Computed values

Hf1 La3 (space group No. 139) by r2SCAN → incompressibility 36 GPa
Pt1 Rh1 V1 Zn1 (space group No. 99) by r2SCAN → incompressibility 210 GPa
Cu3TiSe4 (space group P-43m) by r2SCAN → incompressibility 32 GPa
Ag5BiSe4 (space group Immm) by r2SCAN → incompressibility 58 GPa
Ag9 Al1 Zn2 (space group No. 123) by r2SCAN → incompressibility 107 GPa
V2CAs (space group P63/mmc) by r2SCAN → incompressibility 216 GPa
Cu2 Eu1 Nb1 O8 Sr2 (space group No. 140) by r2SCAN → incompressibility 143 GPa
Ag1 Al3 Au4 La2 (space group No. 115) by r2SCAN → incompressibility 98 GPa
Fe4 Ni3 V1 (space group No. 71) by r2SCAN → incompressibility 183 GPa
Ga3 Mg1 Zn2 (space group No. 65) by r2SCAN → incompressibility 67 GPa
Ca3 In11 (space group No. 71) by r2SCAN → incompressibility 42 GPa
Al1 Ca1 In1 S4 (space group No. 63) by r2SCAN → incompressibility 56 GPa
C3 Nb2 S3 Ti4 (space group No. 15) by r2SCAN → incompressibility 193 GPa
Ir3 Rh1 Ti4 (space group No. 139) by r2SCAN → incompressibility 235 GPa
Ag2 Al1 In1 Sr1 (space group No. 44) by r2SCAN → incompressibility 56 GPa
Ge1 P1 Pd5 (space group No. 123) by r2SCAN → incompressibility 176 GPa